Simulation summary

C2H5(ads) → CH3(ads) + CH2(ads) on Al/Cu-terminated θ CuAl2(101) by rev-vdW-DF2 => C–C distance at the transition state (breaking bond) 2.40 Å, magnitude of the imaginary vibrational wavenumber at the saddle point, slab kept rigid 357 1/cm, q_Bader(ads) at the TS -0.99 e, zero-point energy correction to the forward activation energy -0.14 eV
(Sr, Hf)-codoped w-AlN with Sr on 8.33% and Hf on 8.33% of cation sites, unstressed, one Al40Sr4Hf4N48 SQS, uniform polarity inversion across the flat-layer hexagonal state by GGA-PBEsol (remark: not checked against measurements) => ΔEsw (switching barrier) 216.9 meV per formula unit, end-point energy difference of the switching path (final minus initial) at fixed dopant arrangement 23.5 meV per formula unit, Ps along c (ΔP/2) 122.4 μC/cm2
[Pd(C3H3O4)(H2O)3]+ in water, square planar, singlet, ligand bound by 1 carboxyl O, protonated at carboxyl O; ligand, in any protonation state: malonate by B3LYP-D4/C-PCM with no outer waters => largest harmonic wavenumber 3771 1/cm
monoclinic HfO2(001) hydroxylated to 7.6 bridged OH groups/nm², F atom (in C4HF6; bonded to C; F-C 1.30 Å; one of 2 alike) of reacted hexafluorobutadiene (turned into C4HF6 (with H from the slab, on Hf and O)), surface coverage 0.95 nm⁻² by r2SCAN ΔSCF on r2SCAN+rVV10 geometries (remark: its lab check passed, but had no case like this; other products may be lower) => F 1s binding energy (referenced to the vacuum level of the adsorbate-free surface, calibrated to one measured line) 694.15 eV
diamond cubic Si, Zn_Si–Co_i pair, lowest-energy configuration for each charge state by HSE (remark: the spin is unsure) => lowest eigenvalue of the elastic dipole tensor in charge state +1, with the Fermi level at the VBM (positive for lattice expansion) 0.6 eV, middle principal elastic dipole moment at charge +1, Fermi level at VBM (sign convention: positive expands the crystal) 0.6 eV, most positive principal value of the elastic dipole tensor for charge state +1, Fermi level pinned at the VBM (positive for an expansive defect) 10.5 eV
bare InP(110) surface, reaction N2H4 → NHNH2* + H* (dissociative adsorption), A = 1.47 nm² per surface cell by ωB97M-V//r2SCAN+rVV10 (remark: r2SCAN+rVV10 missed its lab check on barriers) => activation energy with respect to the adsorbed reactant 1.77 eV, transition state energy with respect to the isolated reactants 0.44 eV, activation energy of the reverse reaction 1.09 eV
freestanding ZrO2 membrane with (111) faces and 6 cation layers, derived from the monoclinic P21/c polymorph, bare, doped with 2 N for O and 1 O vacancy per 49 Å² cell, dopants in the outermost cation layer by r2SCAN on r2SCAN+rVV10 geometries (remark: the same calculation in r2SCAN+rVV10 missed its lab check) => E_seg relative to the film center (negative favors segregation) -0.531 eV per N
a-GaZnO (Ga:Zn = 1:5), O atom (neighbours Zn at 1.87 Å (which has 4 O), Zn at 2.00 Å (4 O), Zn at 2.04 Å (4 O), Zn at 2.05 Å (4 O)), defect-free quenched configuration #7, spectral broadening 1 eV, measured ZnO peak used as the energy calibration standard by r2SCAN with a full core hole (remark: not checked against measurements; a learned potential made the glass) => peak absorption cross section at the oxygen K edge (1st peak out of 4) 0.94 Mb, maximum cross-section σ_max of O K-edge absorption peak 2 of 4 0.79 Mb, σ_peak (O K-edge XAS, peak 3 of 4) 0.61 Mb, σ_peak (O K-edge, peak 4 of 4) 0.66 Mb
gaseous YCl2, name: yttrium dichloride by G0W0@ωB97X-D3(BJ)//ωB97X-D3(BJ) (remark: not checked against measurements) => electron binding energy of occupied level 7, numbered downward from the highest with degenerate levels taken together 33.9 eV
SiGe (F-43m) with Mn on 1.56% of the Ge sites (3.7×10²⁰ cm⁻³), ordered alloy, periodic array of neutral dopants, at the undoped r2SCAN lattice, site symmetry -43m by r²SCAN (remark: not checked against measurements) => average distance from Mn to its nearest neighbors 2.411 Å, displacement of the Mn atom from its ideal lattice site 0.00 Å, net magnetisation per impurity atom 3.01 Bohr magnetons, mean radius R1 of the replaced atom's first coordination shell in the dopant-free host 2.402 Å
fluorinated (111)-oriented slab of bixbyite In2O3 with 3.4 × 10¹⁴ fluorine atoms per cm², reaction In* + 3 F* + PEt3(g) → In vacancy + InF3(PEt3)(g) at a top In atom (originally bonded to 3 O and 3 F), surface area of 1.78 nm² per cell by ωB97M-V//r2SCAN+rVV10 (remark: not checked against measurements) => overall reaction energy per atom removed 4.85 eV
luzonite Ga0.75Al0.25As in P-43m, point defect Bi_Ga, ordered alloy by G0W0 from r2SCAN + r2SCAN relaxation energies (remark: spin-orbit coupling matters here, and is left out; a charge may not be stable; not converged with the cell's size; not checked against measurements) => (2+/+) CTL above the VBM 0.42 eV
intermediate of the gas-phase oxidative addition Ru(acac)2(CO) + N2H4 → Ru(acac)2(NH2)2(CO), singlet, with both the old and the new bonds; acac: acetylacetonate by r2SCAN-D4//ωB97X-D3(BJ) (remark: not checked against measurements) => H − H(separated reactants) at 298 K -36.8 kJ mol⁻¹
(101) face of alpha-cristobalite SiO2 carrying 4.9 hydroxyls per square nanometre as single silanols, C atom (in C10H16, which has no bond to the surface; bonded to 3 H and C; one of 5 alike) of reacted Sr(C5Me5)2 (split into C10H15Sr (on O) and C10H16 (with H from the slab, with no bond to the surface)), surface coverage 0.61 nm⁻² by r2SCAN+rVV10 (remark: other products may be lower) => C–H bond length 1.09 Å, bond distance R(C–C) 1.49 Å, vertical position with respect to the top non-H surface atom prior to adsorption 4.7 Å
a-GaZnO (Ga:Zn = 1:2), Zn atom (bonded to 4 O; 3.61 Å from the defect) at an O vacancy holding two H (charge +2; as one H on metal and a hydroxyl; the missing O was bonded to 2 Ga and 1 Zn; nearest metals Ga at 1.9 Å, Ga at 1.9 Å, Ga at 2.9 Å, Zn at 3.0 Å and Zn at 3.3 Å) by r²SCAN (remark: not checked against measurements; a learned potential made the glass; without the cell's charged background, about 0.2 eV higher per unit of positive charge; with the core hole its sign may differ) => initial-state chemical shift of the Zn 1s binding energy from its mean in the defect-free film 0.17 eV, initial-state contribution to the Zn 1s binding energy shift, referenced to the same atom with no defect present 0.05 eV
Mg at the coincidence interface of Ru(0001) with Ta-terminated WC-type TaN(0001), most stable site, one solute atom per 1.01 nm², matched at 16:13 surface cells, rotated by 13.9°, TaN strained by 2.2% and 2.2% by r²SCAN (remark: an idealized interface, with no sites tried inside the TaN) => shortest Mg–Ru interatomic distance involving the solute 2.65 Å, Bader charge on the Mg solute atom 1.60 e, Voronoi volume VV of solute Mg 14.3 Å^3
interstitial Ti impurity in carbon-doped silicon oxide (SiCOH) with 2 CH3 per 3 Si, Fermi level in the centre of the gap by DD-PBE0 on r2SCAN geometries (remark: not checked against measurements; the glass is a bond-switching model; a higher charge may be more stable) => most stable charge state 2 e
NH3 adsorbed on Rh(111) precovered with 2.5 Me-amd per nm², 1.57 nm² cell, Me-amd: N,N'-dimethylacetamidinate by r2SCAN+rVV10//rev-vdW-DF2 (remark: the same calculation in rev-vdW-DF2 missed its lab check on clean surfaces; the slab's lower magnetic state isn't used) => binding energy to the surface (negative if bound) -0.98 eV
cluster of 6 Bi atoms on a WS2 monolayer, non-reacted adsorption configuration by r2SCAN+rVV10 (remark: this method missed its lab check; the program warned about an electronic state) => E(heaped or upright) − E(flat-lying) -2.09 eV
diffusion of the interstitial N along the coincidence interface of Si-terminated NiSi2(111) with Ti-terminated TiN(111), periodic interface cell with 7:12 surface cells, 10.9° between the lattices, TiN strain -2.8% × -2.8% by RPBE (remark: the same calculation in r2SCAN missed its lab check; an idealized interface) => migration activation energy Ea,m parallel to [-101] 1.29 eV, migration activation energy Ea,m parallel to [1-21] 1.29 eV, migration barrier along the easiest direction, referenced to bulk 0.96 eV, migration barrier in the easiest direction minus the bulk's, plus the segregation energy -1.10 eV
BCl3 adsorbed on GaN(10-10), with one OH on each top Ga and one H on each top N, coverage 1.01 per nm², intact by HSE06-D3//r2SCAN+rVV10 (remark: not checked against measurements; at best metastable, as a reacted form is lower in r2SCAN+rVV10; a bond of the surface opens) => ΔE_ads (negative means binding) -1.78 eV
AlCl3* → AlCl2* + Cl* on F-precovered Al/Ir-terminated IrAl(110) (9.8 F/nm²), in-plane cell area 1.02 nm² by harmonic transition-state theory on r2SCAN+rVV10//rev-vdW-DF2 (remark: the same calculation in rev-vdW-DF2 missed its lab check on clean surfaces' barriers; the layer has a lower arrangement that the search missed; the surface itself rearranges; counts from the reactant's rearranged layer; the search may have missed a lower arrangement of the layer; may include a further rebuilding of the surface; any barrier to entering the layer is left out; may be too fast, as any rise to the separated fragments isn't counted) => log₁₀ of the reaction probability per gas-surface collision at 300 °C, without blocking by the layer 0.0
β-Si3N4(0001) surface with 6.0 NH2 and 6.0 NH groups per nm², surface N atom (bonded to H and Si, and to Si of the adsorbate; donating an H bond to N; level with the adsorbate-free surface's top heavy atom) beside the adsorbed product of the step N-H* + SiH3(NSi2H6) → N-SiH2(NSi2H6)* + H2, surface coverage 0.67 nm⁻² by r2SCAN+rVV10 (remark: the product may have lower forms) => N–H bond length 1.02 Å, N–Si bond length 1.73 Å, interatomic distance of the N-Si bond (substrate to adsorbate) 1.70 Å, H-bond distance between its own H and the accepting N atom 1.98 Å
a-InGaO (In:Ga = 1:2), O atom (bonded to 1 In and 3 Ga; 3.06 Å from the defect) at an O vacancy holding one H (charge +1; as H on metal; the missing O was bonded to 2 In and 1 Ga; nearest metals Ga at 1.7 Å, In at 2.1 Å, In at 2.3 Å, Ga at 3.4 Å and Ga at 3.5 Å) by r²SCAN (remark: such values missed their lab check; a learned potential made the glass) => ¹⁷O quadrupole coupling constant (C_Q) 2.98 MHz, EFG tensor asymmetry 0.42